Computed values

crystal	case	method	remark	maximum Hirshfeld spin population (α − β) of one monoatomic hydrogen ligand on the central germanium	Hirshfeld spin population on the bis(trimethylsilyl)amido ligand
gaseous GeH3(hmds)⁻	doublet, anion of: (bis(trimethylsilyl)amino)germane	ωB97X-D3(BJ)	the ion is at best metastable	0.17	0.28